Simulation summary

r2SCAN molecular dynamics gives a recoil event initiated on the gallium sublattice of gallium(III) phosphide [No. 216] (PKA bonded to 4 P, 144-atom supercell, 0 K, recoil along [0.34 0.92 -1], 49° from the direction to a bonded neighbor, impact parameter 1.0 Å relative to the Ga atom 3.7 Å ahead) (remark: not checked against measurements; from the kinematics of one head-on collision with a free atom) a minimum H ion energy to give the threshold recoil (for any lasting damage) of 203 eV, a minimum He ion energy to give the threshold recoil (for any lasting damage) of 55.5 eV, a minimum B ion energy to give the threshold recoil (for any lasting damage) of 24.5 eV, a minimum F ion energy to give the threshold recoil (for any lasting damage) of 16.9 eV, a minimum Ar ion energy to give the threshold recoil (for any lasting damage) of 12.3 eV and a minimum As ion energy to give the threshold recoil (for any lasting damage) of 11.4 eV.
r2SCAN molecular dynamics gives a recoiling O atom in InGaZnO4 (layered, Ga/Zn-ordered structure, axes b < a < c, bonded to 1 Ga and 3 In, 182-atom cell at 0 K, kicked along [-0.05 1 0.05], 39° from pointing at a bonded neighbour, on a line that passes 0.5 Å from the O atom 3.3 Å ahead) (remark: this method missed its lab check in oxides; may be off, as a trajectory didn't conserve energy well; may depend on the k-points and the cell's size; from the kinematics of one head-on collision with a free atom) a minimum H ion energy to give the threshold recoil (for any lasting damage) of 67.3 eV, a minimum He ion energy to give the threshold recoil (for any lasting damage) of 23.4 eV, a minimum B ion energy to give the threshold recoil (for any lasting damage) of 15.6 eV, a minimum F ion energy to give the threshold recoil (for any lasting damage) of 15.1 eV, a minimum Ar ion energy to give the threshold recoil (for any lasting damage) of 18.4 eV and a minimum As ion energy to give the threshold recoil (for any lasting damage) of 25.9 eV.
r2SCAN molecular dynamics predicts that a recoil event initiated on the aluminum sublattice of aluminum antimonide [No. 216] (144-atom cell, T = 0 K, struck atom bound to 4 Sb atoms, initial momentum tilted about 3° from [110] and 38° from the direction of a bonding partner, Al atom 4.4 Å forward along the recoil axis at a lateral offset of 0.2 Å) (remark: not checked against measurements; the damage lies in a narrow window, as a stronger kick left none; from the kinematics of one head-on collision with a free atom) has a minimum H ion energy to give the threshold recoil (for any lasting damage) of 82.1 eV, a minimum He ion energy to give the threshold recoil (for any lasting damage) of 25.3 eV, a minimum B ion energy to give the threshold recoil (for any lasting damage) of 14.0 eV, a minimum F ion energy to give the threshold recoil (for any lasting damage) of 11.8 eV, a minimum Ar ion energy to give the threshold recoil (for any lasting damage) of 11.8 eV and a minimum As ion energy to give the threshold recoil (for any lasting damage) of 14.6 eV.